[GGA-PBE] Cu3Al [P4/mmm], neutral Al vacancy, 32-atom cell, Al-rich: E_f = 1.7 eV
[r²SCAN] FeMg3F8 [Cmmm], neutral F vacancy (site 3 of 3), 24 atoms per supercell (remark: doubtful): calculated widest band gap in the vicinity of the Fermi level = 1.146 eV
[SCAN] Pb2CO3Br2 [P4/mbm], Te substituting for Br (13-fold site), 1 in 8: maximum atom-resolved spin moment = 0.418 μB
[r2SCAN+D3(BJ)] Y3InO6 [Pc]: mixing enthalpy with respect to Pbcn In2O3 and Pbcn Y2O3 = 9.707 meV/atom
[PET-MAD-S 1.6 (machine-learned potential)] MnP-type iridium monosilicide [Pnma], (100) slab, film 8.4 angstroms in thickness: surface formation energy = 2.6 J/m^2
[GGA-PBEsol] MoTi3N2 [Imm2], (100) slab, film 8.3 angstroms in thickness: electronic density of states near the Fermi level (within about 0.2 eV) = 0.753 states/eV per atom
[GGA-PBEsol] marcasite-type RuAs2 [Pnnm], (100) surface, 5.4 Å film: average nearest-neighbour interatomic distance = 2.355 Å, slab thickness d between the centres of the outermost atoms = 4.516 Å, minimum nearest-neighbour distance = 2.342 Å
[GGA-PBE] Pb3SSeTe [I4mm], (100) slab, film 6.5 angstroms in thickness: electron affinity χ = 3.9 eV
[LDA] Mo4SSeTe6 [Pm], sheet, 2 layers (remark: doubtful): E_vac − EF = 4.9 eV
[GGA-PBEsol] BaSr3 [Fm-3m], neutral Ba interstitial, 32-atom cell: electronic density of states near the Fermi level (within about 0.4 eV) = 1.345 states/eV per atom
[GGA-PBEsol] Mg2GeSiO6 [R3], Ga dopant on a Mg site (site 2 of 2), substitution level 1/8 (remark: doubtful): maximum atom-resolved spin moment = 0.376 μB
[SevenNet-l3i5 (machine-learned potential)] SnTi3Mg2O10 [Cm]: shear sound speed (polycrystalline) = 3.942 km/s, θD from the mean sound velocity = 571.5 K
[PBE+D3(BJ)] TaNbO2S2 [Cm], sheet, 2 layers: cleaving energy = 0.5 J/m^2
[GGA-PBE] CdCu2SiSe4 [Pmn21] (remark: doubtful: it includes the strain energy of another functional's geometry): E_f = -0.4 eV/atom
[r2SCAN0] Si3C5 [P-43m], N substituting for Si, 1 in 12: calculated energy of the lowest unoccupied state relative to the highest occupied state = 0.000 eV
[optB88-vdW] Sn3CuAu2 [P-3m1]: electronic density of states near the Fermi level (within about 0.4 eV) = 0.367 states/eV per atom